the gas-phase dissociative electron attachment e⁻ + tBuSH → (CH3)2CSH⁻ + CH3, parent molecule: tert-butanethiol by r²SCAN-D4//ωB97X-D3(BJ) (remark: not checked against measurements) -> thermochemical threshold at 0 K 2.62 eV
gas-phase dissociative electron attachment e⁻ + iPrOH → OiPr + H⁻, parent molecule: isopropanol by ωB97M-V//ωB97X-D3(BJ) (remark: not checked against measurements) -> thermochemical threshold at 0 K 3.66 eV
gas-phase dissociative ionization e⁻ + PtMe2 → PtMe⁺ + CH3 + 2 e⁻ by CCSD(T)//ωB97X-D3(BJ) (remark: not checked against measurements; lacks the spin-orbit correction) -> thermochemical threshold at 0 K 11.88 eV
gas-phase ion-pair formation e⁻ + OsCp2 → OsCp⁺ + Cp⁻ + e⁻ by r²SCAN-D4//ωB97X-D3(BJ) (remark: not checked against measurements) -> thermochemical threshold at 0 K 11.05 eV
ionizing electron–IrF(CO)3 collision in the gas phase that yields the IrF(CO)2 cation, a neutral CO fragment and 2 free electrons by r²SCAN-D4//ωB97X-D3(BJ) (remark: not checked against measurements) -> thermochemical threshold at 0 K 11.20 eV
reaction GeF(OH)3(g) + e⁻ → GeF(OH)2⁺(g) + OH⁻(g) + e⁻ by r²SCAN-D4//ωB97X-D3(BJ) (remark: not checked against measurements) -> thermochemical threshold at 0 K 11.12 eV
gas-phase electron–SiH2Br collision process yielding the SiH2⁺ fragment ion, a neutral Br atom and 2 free electrons by B2GP-PLYP-D3(BJ)//ωB97X-D3(BJ) (remark: not checked against measurements) -> thermochemical threshold at 0 K 11.95 eV
the gas-phase ion-pair formation e⁻ + BMe2Br → BMe2⁺ + Br⁻ + e⁻ by B2GP-PLYP-D3(BJ)//ωB97X-D3(BJ) (remark: not checked against measurements) -> thermochemical threshold at 0 K 7.26 eV
the gas-phase dissociative ionization e⁻ + PHCl → PH⁺ + Cl + 2 e⁻ by B2GP-PLYP-D3(BJ)//ωB97X-D3(BJ) (remark: not checked against measurements) -> thermochemical threshold at 0 K 13.30 eV
gas-phase dissociative electron attachment e⁻ + ReO3(OMe) → ReO3⁻ + OCH3 by CCSD(T)//ωB97X-D3(BJ) (remark: not checked against measurements; some of this molecule's thresholds have a large triples correction) -> thermochemical threshold at 0 K 0.70 eV
gas-phase dissociative electron attachment e⁻ + ZrCl4(NHMe2) → ZrCl4⁻ + HNMe2 by ωB97M-V//ωB97X-D3(BJ) (remark: not checked against measurements) -> thermochemical threshold at 0 K -0.58 eV
gas-phase dissociative electron attachment e⁻ + GaMe2(AsH3) → GaMe(AsH3) + CH3⁻ by ωB97M-V//ωB97X-D3(BJ) (remark: not checked against measurements) -> thermochemical threshold at 0 K 1.39 eV